With LDA, we obtain for a Sb_Te center (site 1 of 4) in In8Te4Se3S (P3m1, trigonal) (1 of 12 replaced) (remark: doubtful) a net spin magnetisation per cell of 0.010 μB and a maximum local spin moment of 0.001 μB.
With SOGGA, we obtain for Ga substituting for Ge in CaTiGeO5 (C2/c) (1 in 4) a net spin magnetisation per cell of 1 μB and a maximum local spin moment of 0.218 μB.
With r2SCAN+D3(BJ), we obtain for a neutral v_S center (site 6 of 6) in PtZrHfS6 (P3m1, trigonal) (simulation box of 36 atoms) (remark: doubtful: the moment doesn't fit the electron count, so bands are partly filled on this k-mesh) a net spin magnetisation per cell of 1.875 μB and a maximum local spin moment of 0.238 μB.
With LDA, we obtain for a neutral v_Zn center in zinc hexafluorotitanate (Fm-3m, cubic) (simulation box of 32 atoms) a net spin magnetisation per cell of 2 μB and a maximum local spin moment of 0.150 μB.
Calculations on an Ir_Si center in Si2CN4 (Aea2, orthorhombic) (12.5% Ir doping) with rev-vdW-DF2 yield a net spin magnetisation per cell of 1 μB and a maximum local spin moment of 0.468 μB.
With LDA, we obtain for a neutral Ga_Sb center (site 1 of 4) in Al5GaSb6 (Pmm2, orthorhombic) (simulation box of 48 atoms) (remark: doubtful) a net spin magnetisation per cell of 0.003 μB.
With mBEEF, we obtain for a neutral v_Lu center in WLuO4Cl (P-1, triclinic) (simulation box of 42 atoms) a net spin magnetisation per cell of 1 μB and a maximum local spin moment of 0.464 μB.
With AM05, we obtain for a neutral P_In center (site 2 of 3) in AlInPSb (Pmm2, orthorhombic) (simulation box of 24 atoms) a net spin magnetisation per cell of 0.000 μB and a maximum local spin moment of 0.000 μB.
Calculations on a Si_Li center in lithium orthoniobate (I-43m, cubic) (1 of 12 replaced) with PBEsol+SOC yield a net spin magnetisation per cell of 0.997 μB, a maximum local spin moment of 0.406 μB and a maximum on-site orbital magnetic moment (absolute value) of 0.020 μB.
With r2SCAN+D4, we obtain for a Bi_Se center (site 3 of 4) in Cd5MgSe4Te2 (P3m1, trigonal) (1 of 12 replaced) (remark: doubtful: the moment doesn't fit the electron count, so bands are partly filled on this k-mesh) a net spin magnetisation per cell of 0.717 μB and a maximum local spin moment of 0.241 μB.
With r2SCAN+D3(BJ), we obtain for a neutral Li_i center in CaSb2O4 (C2/m, monoclinic) (simulation box of 28 atoms) a net spin magnetisation per cell of 1 μB and a maximum local spin moment of 0.069 μB.
With r2SCAN+D3(BJ), we obtain for a Sb_Ge center in Cs3GeF7 (P4/mbm, tetragonal) (1 of 4 replaced) a net spin magnetisation per cell of 1 μB and a maximum local spin moment of 0.227 μB.
With mBJ, we obtain for a neutral Na vacancy in Na2Li2HfO4 (C2/m) (27-atom cell) a net spin magnetisation per cell of 1 μB and a maximum local spin moment of 0.447 μB.
Calculations on a Mn_Cu center in stannite-type HgCu2GeS4 (1 of 8 replaced) with GGA-PBEsol (remark: doubtful: the moment doesn't fit the electron count, so bands are partly filled on this k-mesh) yield a net spin magnetisation per cell of 4.37 μB and a maximum local spin moment of 3.725 μB.
With r²SCAN, we obtain for a Hf_Eu center in PdEuKO3 (C2/m, monoclinic) (1 of 6 replaced) a net spin magnetisation per cell of 31 μB and a maximum local spin moment of 6.217 μB.
With GGA-PBEsol, we obtain for a S_F center (site 3 of 3) in Sn2BaF5I (Pmma, orthorhombic) (1 of 20 replaced) (remark: doubtful: the moment doesn't fit the electron count, so bands are partly filled on this k-mesh) a net spin magnetisation per cell of 0.666 μB and a maximum local spin moment of 0.095 μB.